Calculated properties

Task: estimate the hybrid DFT (HSE06) result for Bi₄Cd₅Sr [P3̄m1, trigonal] (uniaxially strained by -0.5% along [112̄0]).
Answer: calculated Eg 0.00 eV

Q: What does TPSSh give for Cd₅MgS₃Te₃ [P3m1, trigonal]?
A: The calculated Eg is 0.88 eV.